First-principles data

With rev-vdW-DF2, we obtain for solid In(C8H13O3)3 (C8H13O3 has SMILES CC([O-])=CC(=O)OC(C)(C)C) (molecular crystal, space group P21/c, 4 formula units per primitive cell, hypothetical packing copied from the Fe analogue) an average In–O bond length of 2.161 angstrom, a nearest C–H distance between neighboring molecules of 2.52 angstrom, a minimum intermolecular H–H distance of 2.09 angstrom and a nearest O–H distance between neighboring molecules of 2.41 angstrom.